DFT results

| Formula | Symmetry | Case | lab value | Theory | Calculated band gap Eg [eV] |
|---|---|---|---|---|---|
| LiSbS | P21/m | (010)-oriented surface, 15.2 Å slab | - | HISS+SOC | 0.00 |
| VTiNb2O8 | Cmmm | - | - | DFT (r2SCAN) | 0.00 |
| Au4PtSc5 | P4/mmm | (110)-oriented surface, 4.7 Å slab | - | r2SCAN+SOC | 0.00 |
| Y4AgZn | P4/mmm | (110) surface, 12.5 Å film | - | hybrid DFT (HSE06) | 0.00 |
| ordered Sc2SiTe0.25Se0.75 | R-3m | - | - | hybrid DFT (HSE06) | 0.00 |
| ordered Ca2NCl0.5I0.5 | R-3m | (11-20)-oriented surface, 7.4 Å slab | - | hybrid DFT (HSE06) | 2.01 |
| ordered KTe0.5Se1.5 | P21/c | - | - | hybrid DFT (HSE06) | 2.73 |
| RhMg2Si | P63/mmc | - | - | HISS | 0.00 |
| ZnCuHf | P-62m | (10-10)-oriented surface, 17.5 Å slab | - | HSE12 | 0.00 |
| Ta4ZrC5 | I4/mmm | - | - | optB88-vdW | 0.00 |
| ordered Ga0.2Al0.8Sb | I-4m2 | (100)-oriented surface, 4.4 Å slab | Ga0.2Al0.8Sb (alloy, F-43m): band gap 1.49 eV (300 K, cast ingot, p-type 8.6e17 to 2.8e18 cm-3, optical) | hybrid DFT (HSE06) | 1.99 |
| Pt2TaSe5Te | Cm | - | - | r2SCAN+rVV10 | 0.00 |